Computed values

TDMAHf on a bare ruthenium (10-10) surface (molecular adsorption, coverage 1.09 nm⁻²) was studied in r2SCAN+rVV10 (remark: this method missed its lab check), where its adsorbate binding energy E_b (more negative = stronger binding) equals -4.80 eV. A C atom (in C10H26MoN3O; bonded to 3 H and N; one of 2 alike) of the adsorbed product of the step O-Mo(NtBu)2(NMe2)* + H2O → O-Mo(NtBu)(NHtBu)(NMe2)(OH)* (earlier: Mo(NtBu)2(NMe2)2 binds at O-H and loses NMe2 as HNMe2) on (101) face of alpha-cristobalite SiO2 carrying 4.9 hydroxyls per square nanometre as single silanols (coverage = 0.61/nm2) was studied in HSE06 ΔSCF on r2SCAN+rVV10 geometries (remark: not checked against measurements; the product may have lower forms), where its C 1s core-level BE shift referenced to C bonded to 3 H and N in the isolated Mo(NtBu)2(NMe2)2 precursor equals 0.42 eV. Within r2SCAN, Ge-doped AlP (F-43m, 6.25% of Al sites substituted, 1.5×10²¹ cm⁻³) (periodically repeated neutral dopants, lattice constants fixed at the undoped r2SCAN values, no SOC) (remark: not checked against measurements; its carriers are neither clearly free nor bound) is found to have a doping-induced valence band edge shift (aligned at the host cores) of -0.048 eV, a fraction of spectral weight preserved at the valence band edge of 99 %, a VBM weight on Ge of 1.0 %, a CBM energy of the doped crystal relative to the pristine CBM, after alignment at the host cores of -0.057 eV, a spectral weight retained by the conduction band edge of 99 % and a Ge contribution to the conduction band minimum of 6.5 %. Within HSE06 on r2SCAN geometries, the recoil ejection of InF from the surface of surface of amorphous InGaZnO4, initially bare, with 3.4 HF per nm² added (InF with 4 In-O bonds to the surface given a translational kick straight out along the normal, its In starting 1.92 Å under the highest atom, in a 1.16 nm² cell at 0 K) (remark: not checked against measurements; a learned potential made the glass) is found to have an unrelaxed removal energy of neutral InF (all atoms fixed) of 8.18 eV. Within r2SCAN+rVV10 on rev-vdW-DF2 geometries, an ordered monolayer of the thiol C6HF5S (R-SH → RS* + ½ H2, R = pentafluorophenyl) on clean copper (100) surface (2.63 × 10¹⁴ molecules/cm², 1 per cell) (remark: this kind of calculation missed its lab check; without the metal adatoms that real thiolates bind; such changes were mostly too negative) is found to have a work function change upon coating of 0.18 eV. The Fe_Zr defect in monoclinic ZrO2 (M_tot = 4 μ_B at q = 0, M_tot = 5 μ_B at q = -1) was studied in DD-r2SCAN + one-dimensional multiphonon theory with HSE06 coupling (remark: the spin is unsure; the host also self-traps holes; from an extrapolated curve; near or past the s-wave limit, so it only shows fast capture; such values missed their lab check badly, and real capture can be far faster), where its hole trapping cross-section at room temperature, direct multiphonon mechanism, trap charge -1 before capture equals 3.7e-14 cm². Within r2SCAN, ZnCu in Pm-3m (under uniaxial tension along [100], all other stress components relaxed) is found to have a separation of the neighboring copper atoms pulled apart most under tensile loading to 5% strain of 3.065 angstrom and a separation of the neighboring copper atoms pulled apart most under tensile loading to 7.5% strain of 3.138 angstrom. Co(CO)3(NO)* dissociation to Co(CO)3* and NO* on the Si-terminated CoSi2(111) surface at a precoverage of 5.4 N nm⁻² (simulation cell of 1.12 nm² in the surface plane) was studied in optB88-vdW//rev-vdW-DF2 (remark: the same calculation in rev-vdW-DF2 missed its lab check on clean surfaces' barriers; the layer has a lower arrangement that the search missed; the barrier may be too high, as the path starts above the reactants' lowest state; the saddle has no imaginary mode on a rigid slab; the surface itself rearranges; the layer rearranges into a higher form than its reference, and a lower one may exist; may include a further rebuilding of the surface; the layer is metastable), where its transition-state energy relative to the gas-phase reactant equals -1.11 eV.